HSE12s+SOC gives Zr2AuAs4 [P-4m2] a mean density of states in a window of roughly ±0.2 eV centred on EF of 0.176 states/eV per atom. r2SCAN predicts that Ga4PN3 [R3m] has a mean density of states in a window of roughly ±0.2 eV centred on EF of 0.049 states/eV per atom. SG4 gives BeCdSn2Bi4 [I-4] a mean density of states in a window of roughly ±0.2 eV centred on EF of 0.115 states/eV per atom. r2SCAN gives Sc5Co4Pd [P4/mmm] (remark: doubtful: the cells may be in different spin or electronic states, so their differences needn't come from the stated change) a mean density of states in a window of roughly ±0.2 eV centred on EF of 0.482 states/eV per atom. LDA gives NiSn [P6/mmm] a mean density of states in a window of roughly ±0.2 eV centred on EF of 0.639 states/eV per atom. rev-vdW-DF2 gives Sc6Al2CN [Fm-3m] (+2.4% uniaxial strain along [111], other dimensions held) a mean density of states in a window of roughly ±0.2 eV centred on EF of 0.350 states/eV per atom. rev-vdW-DF2 gives WMoRu [P4/nmm] a mean density of states in a window of roughly ±0.2 eV centred on EF of 0.736 states/eV per atom. vdW-DF2 gives CSi3 [Fmm2] a mean density of states in a window of roughly ±0.2 eV centred on EF of 0.049 states/eV per atom.